Formula & System & Functional & Remark & Average Zn nearest-neighbor distance [angstrom] & Zn displacement from the substitutional site [angstrom] & Average nearest-neighbor distance of the replaced atom in the undoped crystal [angstrom] \\
\hline
GaP (F-43m) with Zn on 6.25% of the Ga sites (1.5×10²¹ cm⁻³) & periodic array of neutral dopants, at the undoped r2SCAN lattice, site symmetry -43m & r²SCAN & not checked against measurements & 2.351 & 0.00 & 2.361 \\
GaAlAs2 (P-4m2) with Zn on 12.5% of the Al sites (1.4×10²¹ cm⁻³) & ordered alloy, periodic array of neutral dopants, at the undoped r2SCAN lattice, site symmetry -42m & r²SCAN & not checked against measurements & 2.442 & 0.00 & 2.454 \\